Simulation summary

rev-vdW-DF2//r2SCAN+rVV10 run on clean NiAl(110) surface after uptake of 26.0 O atoms/nm², removal of one surface atom as AlO(g), surface area of 0.92 nm² per cell (remark: not checked against measurements; a rebuilt layer, which a real surface needn't reach; an upper bound; its electronic state is in doubt) finished: minimum removal energy over the sites sampled, any ligands coming from the surface = 7.79 eV
DFT (r2SCAN) run on Al3Sc [Pm-3m], Bi migration by the vacancy mechanism, on Al's site, paired with a vacancy of Al (remark: not checked against measurements) finished: binding energy of the solute–vacancy pair (positive values mean binding) = 0.62 eV
PW6B95-D3(BJ)//ωB97X-D3(BJ) run on the product complex of the gas-phase ligand exchange RuCl4 + AlH(CH3)2 → RuHCl3 + Al(CH3)2Cl, singlet (remark: not checked against measurements; a ground state's spin is unsure; spin-contaminated) finished: enthalpy minus the summed enthalpies of the isolated reactants, all at 298 K = -254.9 kJ mol⁻¹
optB88-vdW//rev-vdW-DF2 run on the reaction N2H4* → 2 NH2* on Mo(110) precovered with 6.2 I per nm², 1.12 nm² cell (remark: the same calculation in rev-vdW-DF2 missed its lab check on clean surfaces' barriers; any barrier to entering the layer is left out; only an estimate, as no saddle converged) finished: apparent activation barrier, referenced to the gas-phase reactant = -0.48 eV
DFT (r2SCAN) run on O on C's site with added H near the interface of nitrided SiO2 on the polar faces of 4H-SiC, 6.8 Å into the 4H-SiC from interface 1, the Si face, (0001), of 4H-SiC against nitrided SiO2 (remark: one site in one model; the passivant doesn't stay bonded at the defect; not checked against measurements) finished: ΔE_r for passivation at E_F = (E_c + E_v)/2 of 4H-SiC (atoms exchanged with H2 molecules, negative = exothermic) = 0.33 eV
r2SCAN + one-dimensional multiphonon theory with HSE06 coupling run on zinc-blende boron nitride, carbon atom occupying a boron lattice site (C_B), M_tot = 0 μ_B at q = +1, M_tot = 1 μ_B at q = 0 (remark: one charge is never the lowest (negative U); from an extrapolated curve; other routes probably dominate; such values missed their lab check badly, and real capture can be far faster) finished: σ_n(T = 300 K) for direct multiphonon capture of an electron at a defect of charge +1 = 7.6e-17 cm²
DFT (r2SCAN) run on In-Ga-Zn oxide (amorphous, 1:3:6 metal atomic ratio), O atom (bonded to 4 Zn; 2.59 Å from the defect) at an O vacancy holding one H (charge -1; as H on metal; the missing O was bonded to 1 In, 1 Ga and 2 Zn; nearest metals Zn at 1.9 Å, Zn at 2.0 Å, Ga at 2.0 Å, In at 2.2 Å and Zn at 2.8 Å) (remark: not checked against measurements; a learned potential made the glass; it may ionize in a larger cell; metals trap two of the electrons, and in HSE06 such forms are almost never as stable as charge +1; without the cell's charged background, about 0.2 eV higher per unit of positive charge; with the core hole its sign may differ) finished: ΔE_B(O 1s, initial state) with respect to the pristine-film O average = -0.03 eV, initial-state ΔBE(O 1s) vs. the same atom without the defect = -0.30 eV
HISS run on interstitial O in a non-crystalline In-Ga-Zn mixed oxide (In:Ga:Zn = 4:1:1 by moles of metal), at a site where it rests at charge 0 as a peroxide ion, with O bonded to Ga at 2.00 Å, In at 2.26 Å, Zn at 2.30 Å, and O bonded to Zn at 1.99 Å, Ga at 2.03 Å, In at 2.28 Å, Fermi level at the conduction band minimum, against ½O2 (remark: a learned potential made the glass; not checked against measurements, and a related check on crystals missed; a single hole may be bound too weakly; one site in one model; includes a lasting rearrangement of the glass) finished: E^f (q = -1) = -0.63 eV
r2SCAN+rVV10 on rescaled r2SCAN geometries run on hexagonal niobium disilicide (NbSi2) [P6_222], H bound to the Si vacancy (remark: not checked against measurements) finished: common logarithm of the vacancy content per matrix atom that puts half of the H in H–vacancy complexes at 100 °C = -12.7, common logarithm of the vacancy content per matrix atom that puts half of the H in H–vacancy complexes at 400 °C = -7.3, common logarithm of the vacancy content per matrix atom that puts half of the H in H–vacancy complexes at 800 °C = -4.8
rev-vdW-DF2 run on reaction Ni(tmeda)Cl2(g) + CH3CH2OH(g) → Ni(s) + tmeda(g) + CH3CHO(g) + 2 HCl(g), tmeda: tetramethylethylenediamine (remark: this method missed its lab check, putting depositions too far uphill) finished: ΔE_elec of reaction = 1.53 eV, reaction Gibbs energy at 200 °C with all gaseous species at partial pressures of 1 bar = -0.37 eV, reaction Gibbs energy at 300 °C with all gaseous species at partial pressures of 1 bar = -0.69 eV, reaction Gibbs energy at 400 °C with all gaseous species at partial pressures of 1 bar = -1.01 eV
LC-ωPBE-D3(BJ)/SMD//B3LYP-D4 with no outer waters run on the aqueous conversion of [Sc(C3H2O4)(OH)(H2O)4] (pentagonal bipyramidal, singlet, ligand bound by 2 carboxyl O) to [Sc(C3H2O4)(OH)(H2O)3] (octahedral, singlet, ligand bound by 2 carboxyl O), balanced by liquid water; ligand, in any protonation state: malonate (remark: not checked against measurements) finished: standard Gibbs energy change (ΔG°, 25 °C) = -17.8 kJ mol⁻¹
hybrid DFT (HSE06) run on monoclinic HfO2 [P21/c], interstitial Rh, charge 0, spin 1/2, about C1 symmetry, nucleus: Hf with 7 O at 2.04 to 2.35 Å, 2.9 Å from the atom with the most spin (remark: this charge is never the stable one) finished: net unpaired spin inside the atomic Voronoi polyhedron = -0.008 electrons, integrated d spin density inside the atomic PAW sphere = -0.007 electrons
HSE06 on r2SCAN geometries run on Cl-doped ZnTe (F-43m, 6.25% of Te sites substituted, 1.1×10²¹ cm⁻³), ordered neutral dopants, r2SCAN+rVV10 lattice parameters of the pristine host, spin-orbit coupling neglected (remark: this method missed its lab check) finished: calculated Δ(E_C − E_V) on doping for the host-like band edges = -0.301 eV
LAK on r2SCAN geometries run on Si3Ge (P-4m2) with a substitutional Mn concentration of 7.5×10²⁰/cm³ (6.25% of Ge lattice sites), ordered alloy supercell, periodic charge-neutral doping, pristine r2SCAN lattice constants, SOC not included (remark: not checked against measurements; the valence band edge is ill-defined) finished: calculated mean energy of the majority-spin Mn d level in the gap above the valence band edge = 0.53 eV, calculated minimum energy of the spin-majority Mn d level in the band gap, measured from the valence band maximum = 0.35 eV, calculated top of the majority-spin Mn d impurity band in the band gap, measured from the valence band maximum = 0.81 eV, electron filling of the spin-majority Mn d-derived gap level = 0.0 %, share on Mn of the majority-spin Mn d level in the gap = 29 %
rev-vdW-DF2//r2SCAN+rVV10 run on W(110) with 0.9 I per nm² on its terrace, etch step *W + *I → WI(g) (the W is an adatom, and takes I from the terrace), 1.13 nm² cell (remark: not checked against measurements; the open-shell product is less sure) finished: ΔE_rxn (to separated products) = 7.84 eV, product desorption energy = 7.32 eV
DFT (r2SCAN) run on cuprite copper(I) oxide, pair made of a zinc atom occupying a copper lattice site and an oxygen vacancy defect (Zn_Cu–Vac_O), charge -1, atom: Zn with 1 O at 2.01 Å and 2 Cu at 2.44 to 2.58 Å, part of the defect finished: ground-state Bader charge of Zn = 0.39 e
r2SCAN+rVV10 run on hydroxylated (0001) surface of α-Al2O3 with a bridging OH density of 15.3 nm⁻², O atom (bonded to C and In; accepting an H bond from O; one of 6 alike) of intact adsorbed In(acac)3, surface coverage 0.73 nm⁻² finished: bond length d(O-C) = 1.27 angstrom, bond length d(O-In) = 2.24 angstrom, d(H···A) of the H-bond accepted from O = 1.99 angstrom, height relative to the topmost heavy atom of the surface before adsorption = 2.5 angstrom
B2GP-PLYP-D3(BJ)//ωB97X-D3(BJ) run on gas-phase dissociative ionization e⁻ + Ru(CO)4(py) → Ru(CO)4 + pyridine⁺ + 2 e⁻, py: pyridine (remark: not checked against measurements) finished: reaction threshold energy from thermochemistry at 0 K = 10.30 eV
r2SCAN+rVV10 run on Si0.5Ge0.5(100)-(2×1) with one H per dimer atom, after taking up 3.3 HCl per nm², surface area of 1.23 nm² per cell (remark: a rebuilt layer, which a real surface needn't reach; one random arrangement of the alloy) finished: mean net atomic charge (Bader) before modification, surface Si that gains 1 added H neighbours = 0.46 e, q_Si from Bader analysis, averaged over surface Si with 1 bonded added H, after modification = 1.15 e, average intact back-bond distance to Ge and Si prior to modification, for surface Si subsequently coordinated by 1 added H = 2.383 angstrom, post-modification mean length of intact back-bonds to Ge and Si at surface Si sites with 1 added H = 2.361 angstrom
PBEsol on rescaled r2SCAN geometries run on tetragonal tungsten disilicide (WSi2) [I4/mmm], S bound to the W vacancy, nearest neighbors of S: 5 Si (remark: not checked against measurements) finished: interstitial S–vacancy binding energy without zero-point correction (positive = attractive) = 4.92 eV, S–vacancy binding energy (relative to interstitial S, positive for attraction, with r2SCAN ZPE correction) = 4.95 eV
HSE06 on r2SCAN+rVV10 geometries run on layered hexagonal (held flat) AlN with Li on 12.5% of the cation sites and Ta on 12.5% of the cation sites, stress-free, one quasi-random Al36Li6Ta6N48 cell (remark: not checked against measurements) finished: energy above the wurtzite phase = 41.2 meV per formula unit
rev-vdW-DF2//r2SCAN+rVV10 run on trisilylamine adsorbed on β-Si3N4(0001) with 6.0 OH and 6.0 NH per nm², adsorbed without dissociation, 0.67/nm² (remark: not checked against measurements; the surface is metastable, as it has a lower form) finished: E_ad (negative values indicate attraction to the surface) = -0.48 eV
r2SCAN+rVV10 run on bixbyite-structure In2O3(111) fluorinated to 3.4 F per nm², reaction In* + 3 F* + 2 N2H4(g) → In vacancy + InF3(N2H4)2(g) at a top In atom (originally bonded to 3 O and 3 F), surface area of 1.78 nm² per cell (remark: not checked against measurements) finished: overall reaction energy per atom removed = 3.70 eV
RPBE//rev-vdW-DF2 run on elementary step CCCHCHO* + O* → CCCHCO* + OH* on Rh(100) finished: activation energy relative to the separately adsorbed reactants = 1.41 eV
r2SCAN+rVV10 run on tetragonal ordered Ga0.5Al0.5Sb [P-4m2], sodium atom occupying a gallium lattice site (Na_Ga), alloy with an ordered atomic arrangement (remark: this charge state isn't settled) finished: distance between Na and its nearest neighbor Sb in the 0 charge state = 2.86 angstrom, distance of the Na atom from the lattice site, charge 0 = 0.49 angstrom
LAK on r2SCAN geometries run on amorphous In-Zn-O with In:Zn = 2:1, In atom (bonded to 5 O; 2.42 Å from the defect) at interstitial H (charge -1; as a hydroxyl; nearest metals Zn at 2.2 Å, In at 2.3 Å, In at 2.4 Å, In at 2.6 Å and Zn at 2.7 Å) (remark: such values missed their lab check, which had only other elements; a learned potential made the glass; it may ionize in a larger cell; metals trap two of the electrons, and in HSE06 such forms are almost never as stable as charge +1; includes a lasting rearrangement of the glass) finished: nuclear quadrupole interaction constant C_Q(¹¹⁵In) = 225 MHz
r2SCAN-D4//ωB97X-D3(BJ) run on gas-phase dissociative electron attachment e⁻ + NiF(iPr-amd) → NiF⁻ + iPr-amd, iPr-amd: N,N'-diisopropylacetamidinato (remark: not checked against measurements; a ground state's spin is unsure) finished: reaction threshold energy from thermochemistry at 0 K = 2.48 eV
hybrid DFT (HSE06) run on cubic boron arsenide [F-43m], diffusion of interstitial nitrogen, path: the lowest for long-range travel, charge +1 (remark: not checked against measurements) finished: migration energy = 1.76 eV, activation volume for migration (positive when the barrier increases with pressure) = -1.6 Å^3, strain derivative of the migration barrier for biaxial strain in the (001) plane (tensile positive), minimum over orientations = -59 meV/%, biaxial strain sensitivity of the activation energy for migration, (001) plane, tension positive, signed maximum over orientations = 123 meV/%, smallest signed change in migration barrier per unit tensile strain over all orientations, uniaxial stress along [110] = -85 meV/%, max. dE_m/dε over orientations (uniaxial stress ∥ [110], tensile ε > 0) = 72 meV/%
RPBE//rev-vdW-DF2 run on reaction Ru(hfac)2(CO)2* → Ru(hfac)(CO)2* + hfac* on Ru(0001) precovered with 3.8 NH per nm², 1.59 nm² cell, hfac: hexafluoroacetylacetonate (remark: DFT didn't follow the whole path; the reactant is unbound in this method, so this means little) finished: transition-state energy relative to the adsorbed reactant = 0.72 eV
hybrid DFT (HSE06) run on cubic yttria, pair made of an aluminum atom occupying an yttrium lattice site and an interstitial hydrogen atom (Al_Y–H_i), charge +2, spin 1/2, on the Y site with 6 O at a mean 2.28 Å, about C1 symmetry, nucleus: O with 1 Al at 1.82 Å and 3 Y at 2.37 to 2.60 Å, 2.83 Å from the atom with the most spin finished: smallest-magnitude principal value of the ¹⁷O hyperfine tensor = 1.34 MHz, principal component of A(¹⁷O) with the second-largest magnitude = 1.61 MHz, oxygen-17 hyperfine interaction tensor eigenvalue farthest from zero = -25.2 MHz, core contribution to the ¹⁷O Fermi contact term = 7.37 MHz
optB88-vdW//rev-vdW-DF2 run on the reaction Al(CH3)2Cl2* + Cu* → Al(CH3)Cl2* + Cu(CH3)* on Al/Cu-terminated η2-CuAl(001) (axes b < c < a) (remark: this method puts whole depositions too far uphill) finished: ΔE_r (each adsorbed species calculated separately) = -0.50 eV
rev-vdW-DF2 run on SiH3Cl surface species on ScSi(010) with Sc and Si in the topmost layer (axis lengths c < a < b) (remark: some starts fell apart, so it may be short-lived) finished: ΔZPVE on adsorption = -0.1 eV, total net Bader charge summed over the adsorbate atoms = -1.35 e, ΔΦ_ads at an area of 1.16 nm² per adsorbate = 1.00 eV, highest harmonic vibrational frequency of the adsorbate = 1346 cm-1